Calculated properties

formula; case; method; remark; orders of magnitude in uptake-rate ratio, TiSi2(001) over HfO2, at 150 °C; orders of magnitude in uptake-rate ratio, TiSi2(001) over HfO2, at 250 °C; orders of magnitude in uptake-rate ratio, TiSi2(001) over HfO2, at 350 °C
bare C54-TiSi2(001) versus amorphous HfO2 with 6.7 OH per nm²; "initial uptake of tetrakis(dimethylamido)hafnium after the inhibitor 3-hexyne (100 Pa; a full layer wherever it stays), precursor at 10 Pa"; transition-state theory on r²SCAN+rVV10 (no better than guessing on published processes); "this method missed its lab check on sticking probabilities; first steps on ideal surfaces, not a film's selectivity; one patch of a glass that a learned potential made; the slab has a lower form; this approach missed its lab check on selectivity; uptake on TiSi2(001) is rough"; -24.9; -22.2; -20.4